Computed values

rhombohedral ZrSn3S6Se2 [R-3m, rhombohedral]
functional: PBEsol
remark: without LO-TO splitting
highest Γ-point phonon frequency: 319 1/cm